## C1 S1 Sc4 Se2 in No. 65
r²SCAN results
v$_t$ (polycrystal): 3.917 km/s
θ$_D$ from elastic constants: 493.0 K

## Ir6 Nb1 V1 in No. 187
r²SCAN results
v$_t$ (polycrystal): 3.254 km/s
θ$_D$ from elastic constants: 443.1 K

## ordered Al$_{0.25}$In$_{0.75}$N in No. 38
PET-MAD-S 1.6 (machine-learned potential) results
v$_t$ (polycrystal): 3.143 km/s
θ$_D$ from elastic constants: 427.5 K

## Cd3 S2 Se1 Te2 Zn2 in No. 6
MACE-MPA-0 (machine-learned potential) results
v$_t$ (polycrystal): 1.801 km/s
θ$_D$ from elastic constants: 197.3 K

## Hf1 O2 Ti1 Zr2 in No. 6
HSE results
v$_t$ (polycrystal): 3.706 km/s
θ$_D$ from elastic constants: 498.8 K

## Bi4 Pd4 Se1 Te3 in No. 146
PET-MAD-S 1.6 (machine-learned potential) results
v$_t$ (polycrystal): 1.703 km/s
θ$_D$ from elastic constants: 194.9 K

## As1 Bi1 K1 Rb5 in No. 156
MACE-MPA-0 (machine-learned potential) results
v$_t$ (polycrystal): 0.995 km/s
θ$_D$ from elastic constants: 92.01 K

## Co8 Sc4 Ti1 Zr3 in No. 221
SevenNet-0 (machine-learned potential) results
v$_t$ (polycrystal): 1.932 km/s
θ$_D$ from elastic constants: 261.7 K